Calculations on the (110) surface of TiVC2 in P4/mmm (16.8 Å film) with PBEsol yield a mean nearest-neighbour distance of 2.060 Å, a z_max − z_min of the slab's atomic positions of 14.80 Å and a min. internuclear distance of 1.919 Å. With PBEsol, we obtain for a (110) slab of B2 HfOs (11.4 Å thick) a mean nearest-neighbour distance of 2.734 Å, a z_max − z_min of the slab's atomic positions of 9.165 Å and a min. internuclear distance of 2.656 Å. Calculations on a (10-10) slab of Mg2O3Zn in P-3m1, #164 (10.4 Å thick) with PBEsol yield a mean nearest-neighbour distance of 1.991 Å, a z_max − z_min of the slab's atomic positions of 9.456 Å and a min. internuclear distance of 1.872 Å. With PBE+D3(BJ), we obtain for a 2D sheet of Cl4PdPt in Pc, #7 (2 layers thick) a mean nearest-neighbour distance of 2.312 Å, a vertical height h between the lowest and highest atoms of 9.893 Å and an average layer-to-layer distance of 5.011 Å. With PBE, we obtain for a (110) slab of IrRu in P4/mmm, #123 (9.6 Å thick) a mean nearest-neighbour distance of 2.649 Å, a z_max − z_min of the slab's atomic positions of 7.534 Å and a min. internuclear distance of 2.625 Å. Calculations on a 2D sheet of NbS2 in R-3m, #166 (3 layers thick) with PBE+D3(BJ) yield a mean nearest-neighbour distance of 2.468 Å, a vertical height h between the lowest and highest atoms of 15.01 Å and an average layer-to-layer distance of 5.952 Å. With PBE+D3(BJ), we obtain for a sheet of W3MoTe7Se in Pm (1 layer) a mean nearest-neighbour distance of 2.712 Å, a vertical height h between the lowest and highest atoms of 10.73 Å, an a-axis lattice constant of 3.441 Å and a lattice parameter b of 6.197 Å. Calculations on the (110) surface of L10 MnGa in P4/mmm (15.3 Å film) with PBE yield a mean nearest-neighbour distance of 2.630 Å, a z_max − z_min of the slab's atomic positions of 13.79 Å and a min. internuclear distance of 2.612 Å. With PBE, we obtain for a (110) slab of Au4Cr in I4/m, #87 (4.6 Å thick) a mean nearest-neighbour distance of 2.759 Å, a z_max − z_min of the slab's atomic positions of 3.317 Å and a min. internuclear distance of 2.743 Å. Calculations on a (0001) slab of β-N4Sn3 in P6_3/m, #176 (5.2 Å thick) with PBEsol yield a mean nearest-neighbour distance of 2.010 Å, a z_max − z_min of the slab's atomic positions of 4.791 Å and a min. internuclear distance of 1.940 Å. Calculations on a (11-20) slab of AuGaSc in P6_3mc, #186 (4.4 Å thick) with PBE yield a mean nearest-neighbour distance of 2.789 Å, a z_max − z_min of the slab's atomic positions of 2.724 Å and a min. internuclear distance of 2.760 Å. With PBE, we obtain for a (010) slab of Bi2Sb2Se3Te3 in Cm, #8 (6.3 Å thick) a mean nearest-neighbour distance of 2.759 Å, a z_max − z_min of the slab's atomic positions of 6.569 Å and a min. internuclear distance of 2.483 Å.